polar orthorhombic HfO2 (space group Pca2_1), pair made of an oxygen vacancy and substitutional nitrogen on the oxygen site, charge 0, spin 1/2, on the O site with 3 Hf at a mean 2.10 Å and the O site with 4 Hf at a mean 2.18 Å, about C1 symmetry, nucleus: Hf with 5 O at 2.08 to 2.19 Å and 1 N at 2.12 Å, 3.92 Å from the atom with the most spin | r²SCAN on HSE06 geometries (remark: hardly checked against measurements for such a metal; the electron may be partly the host's own; the orbital term is left out, and may be large; the isotropic part lacks core polarization) | ¹⁷⁷Hf Fermi contact hyperfine interaction 60.8 MHz | ¹⁷⁷Hf anisotropic hyperfine parameter b (A∥ = a + 2b) 6.50 MHz